DFT results

Q: What does r2SCAN on HSE06 geometries give for Zn on Si's site in diamond cubic Si in Fd-3m (charge -1, spin 1/2, about Cs symmetry, nucleus: Si with 4 Si at 2.36 Å, 5.94 Å from the atom with the most spin, mean of 2 alike) (remark: the isotropic part lacks core polarization)?
A: The isotropic hyperfine constant a(²⁹Si) is -14.9 MHz and the ²⁹Si dipolar hyperfine coupling T (A∥ = a_iso + 2T) is -4.27 MHz.